Simulation summary

[transition-state theory on PBEsol with r2SCAN+rVV10's prefactor] a single Nb adatom on Mo(211) (remark: the same calculation in r2SCAN+rVV10 missed its lab check on barriers): single-path hopping rate in the second most favorable direction at 25 °C = 9.9e-31 s⁻¹, single-path hopping rate in the second most favorable direction at 100 °C = 3.4e-22 s⁻¹, single-path hopping rate in the second most favorable direction at 250 °C = 1.8e-12 s⁻¹, single-path hopping rate in the second most favorable direction at 400 °C = 4.5e-07 s⁻¹